{"formula": "wurtzite GaN", "sg": "P63mc", "case": "Mn on Ga's site next to Sc on Ga's site, charge -1, spin 5/2, about Cs symmetry, nucleus: Ga with 4 N at 1.91 to 1.97 Å, 3.17 Å from the atom with the most spin", "xc": "r2SCAN on HSE06 geometries", "remark": "the isotropic part lacks core polarization; in a test radical the isotropic part was over 25% off the all-electron value", "A_iso(⁶⁹Ga) [MHz]": 9.70, "⁶⁹Ga anisotropic hyperfine parameter b (A∥ = a + 2b) [MHz]": 0.60}